Computed values

| Formula | Symmetry | Method | Result |
|---|---|---|---|
| LuMn2Si2C | P4/mmm, No. 123 | r2SCAN | cell volume per atom 13.3 A^3/atom |
| B11 TiAg | P4/nmm | r2SCAN | density ρ 7.55 g/cm3; ΔE vs. competing phases -18 meV atom⁻¹; cohesive energy (E_coh) 3.83 eV atom⁻¹; Fermi-level density of states 0.33 per eV per atom |